{"formula": "a-SiO2 (4.1 OH/nm²)", "case": "reaction [C2H3O2]* + MoO2Cl2 → Cl* + [C2H3O2]MoO2Cl at a full inhibitor layer of acetic acid (bound by AcOH + OH* → C2H3O2* + H2O; 3.4 per nm²), 1.45 nm² periodic slab model", "xc": "HSE06-D3(BJ)//r²SCAN+rVV10", "remark": "not checked against measurements; one patch of a glass that a learned potential made; the slab has a lower form", "overall reaction energy, separated reactants to separated products [eV]": 0.29}
{"formula": "a-InGaZnO4 (low density, 4.75 g/cc)", "case": "Zn atom (bonded to 4 O; 3.42 Å from the defect) at an O vacancy (charge 0; the missing O was bonded to 3 In and 1 Ga; nearest metals In at 1.6 Å, In at 2.2 Å, In at 2.5 Å, Ga at 2.6 Å and Zn at 3.4 Å)", "xc": "r2SCAN meta-GGA", "remark": "not checked against measurements; a learned potential made the glass; with the core hole its sign may differ", "initial-state zinc 1s core-electron binding energy minus its mean value in the film without defects [eV]": -0.28, "initial-state chemical shift of the Zn 1s XPS binding energy from the same atom's defect-free value [eV]": -0.08}